DFT results

formula & symmetry & system & method & result \\
\hline
Mo3Rh & Pm-3n & on the lattice of Nb3Rh & r²SCAN+SOC & DOS near E_F (about ±0.2 eV) 1.413 states/eV per atom \\
PbMgBiH (lead magnesium bismuth hydride) & P4/nmm, #129 & lattice fixed to that of BaMgBiH & WC & calculated electronic band gap 0.00 eV \\